hexagonal La2Co2Cl in P-6m2, hexagonal
functional: r²SCAN
electrons per atom (filled shells, La 5d): 2.2
band centre from the Fermi level (filled shells, La 5d): -2.20 eV
electrons per atom (filled shells, La 4f): 0.2
band centre from the Fermi level (filled shells, La 4f): -2.02 eV
electrons per atom (filled shells, Co 3d): 7.7
band centre from the Fermi level (filled shells, Co 3d): -2.62 eV

monoclinic Rb2Sr2NpO6 in C2/m, monoclinic
functional: r2SCAN+U
electrons per atom (filled shells, Rb 4p): 6.0
band centre from the valence band top (filled shells, Rb 4p): -10.01 eV
electrons per atom (filled shells, Np 6d): 1.7
band centre from the valence band top (filled shells, Np 6d): -2.57 eV
electrons per atom (filled shells, Np 5f): 3.5
band centre from the valence band top (filled shells, Np 5f): -1.04 eV

trigonal AlSnTaO6 in P-31c, trigonal
functional: r²SCAN
electrons per atom (filled shells, Al 3p): 0.6
band centre from the valence band top (filled shells, Al 3p): -3.89 eV
electrons per atom (filled shells, Sn 5s): 0.6
band centre from the valence band top (filled shells, Sn 5s): -6.82 eV
electrons per atom (filled shells, Sn 5p): 0.9
band centre from the valence band top (filled shells, Sn 5p): -4.31 eV

ScMn4Ga8 in I4/mmm
functional: r²SCAN
electrons per atom (filled shells, Ga 4p): 2.3
band centre from the Fermi level (filled shells, Ga 4p): -3.90 eV

rhombohedral GaSnSe in R-3m, rhombohedral
functional: r2SCAN+rVV10
electrons per atom (filled shells, Ga 4s): 1.2
band centre from the Fermi level (filled shells, Ga 4s): -7.61 eV
electrons per atom (filled shells, Ga 4p): 1.7
electrons per atom (filled shells, Sn 5s): 1.3
band centre from the Fermi level (filled shells, Sn 5s): -8.20 eV
electrons per atom (filled shells, Sn 5p): 2.7

tetragonal MgPd2Al2 in P4/mbm, tetragonal
functional: r²SCAN
electrons per atom (filled shells, Pd 4d): 9.4
band centre from the Fermi level (filled shells, Pd 4d): -4.14 eV
electrons per atom (filled shells, Al 3p): 2.5
band centre from the Fermi level (filled shells, Al 3p): -3.94 eV

La8Sn3Bi3 in C2
functional: r2SCAN+rVV10
electrons per atom (filled shells, La 5d): 2.1
band centre from the Fermi level (filled shells, La 5d): -1.93 eV
electrons per atom (filled shells, La 4f): 0.1
band centre from the Fermi level (filled shells, La 4f): -1.48 eV
electrons per atom (filled shells, Sn 5s): 1.4
band centre from the Fermi level (filled shells, Sn 5s): -7.04 eV

CuPt-ordered In0.5Ga0.5Sb
functional: r2SCAN+rVV10
electrons per atom (filled shells, In 5s): 1.1
band centre from the Fermi level (filled shells, In 5s): -6.15 eV
electrons per atom (filled shells, In 5p): 1.9
electrons per atom (filled shells, Ga 4s): 1.2
band centre from the Fermi level (filled shells, Ga 4s): -6.96 eV
electrons per atom (filled shells, Ga 4p): 2.0